Simulation summary

bare (0001)-oriented cobalt surface, surface Co atom (bonded to 9 Co, and to C of the adsorbate; 0.1 Å above the adsorbate-free surface's top heavy atom; one of 2 alike) beside the adsorbed product of the step OMe* → O* + CH3* (earlier: OMe is adsorbed alone), coverage 1.19 per nm² by r²SCAN on r²SCAN+rVV10 geometries (remark: the product may have lower forms) => ground-state Bader charge of Co 0.11 e, final-state partial charge on Co from Bader analysis, including the charge of the core hole -0.01 e, ground-state local spin moment of Co 1.77 μB, μ_spin(Co) with the core hole 0.47 μB